Simulation summary

CsMgAgS$_{2}$ (space group Cmme) (under biaxial strain of +1.5% in the (010) plane) was studied in r2SCAN meta-GGA, where its volume equals 28 Å³ per atom.